DFT (PBEsol) gives Ta7Cr [R-3m] a density of states within about 0.2 eV of the Fermi energy of 1.220 states/eV per atom.
DFT (r2SCAN) predicts that the manganese cobalt indium nitride MnCo2InN [P4/mmm, #123] (uniaxially strained by +1.6% along [001]) has a net spin moment of 1.05 μ_B/atom.
DFT (PBEsol) predicts that the rubidium potassium magnesium phosphide Rb2K2MgP2 [R-3m, #166] (remark: doubtful) has an ε_s of 9.8.
BEEF-vdW predicts that the gold copper germanide Au2CuGe4 [R-3m, #166] has a density of states within about 0.2 eV of the Fermi energy of 0.439 states/eV per atom.
HISS predicts that BaAg2AlS4 [I-42m] has a density of states within about 0.2 eV of the Fermi energy of 0.325 states/eV per atom.
r2SCAN+D3(BJ) predicts that V2S5 [P21/m] (-0.5% uniaxial strain along [010]) has a density of states within about 0.4 eV of the Fermi energy of 0.167 states/eV per atom.
DFT (PBEsol) gives CsH5P2O8 [P-1, #2] ((100)-plane biaxial strain: +3%) an effective mass of electrons of 0.51 mₑ.
DFT (r2SCAN) predicts that Zr4AgC2Bi [P-6m2, #187] has a density of states within about 0.2 eV of the Fermi energy of 0.576 states/eV per atom.
hybrid DFT (HSE06) predicts that the Sr-Mn-Sn compound SrMnSn [P4/nmm, #129] (under 1.5 GPa pressure) has a maximum atom-resolved spin moment of 4.307 Bohr magnetons.
EAM (force field) gives the Ag-Cu compound AgCu [P21/m, #11] (uniaxially strained by -0.75% along [001]) a ΔE vs. the undeformed cell of 0.218 meV per atom and a longitudinal stress in uniaxial tension (+) or compression (−) of -0.648 GPa.
DFT-LDA gives HfCrAl6 [P4/mmm] a mean atomic volume of 15.1 Å³ per atom.
hybrid DFT (HSE06) predicts that delafossite CuGaO2 [R-3m] (+2.25% shear strain between [1-100] and [0001]) has an average nearest-neighbor distance of 1.893 Å, a shortest Cu–neighbor distance in the first coordination shell of 1.859 Å and a maximum distance from Cu to its first-shell neighbors of 1.859 Å.